Q: What does AM05 give for CaAu2In in Fm-3m?
A: The DOS within ~0.2 eV of EF is 0.367 states/eV per atom and the Fermi velocity averaged over the Fermi surface is 9.980 10⁵ m/s.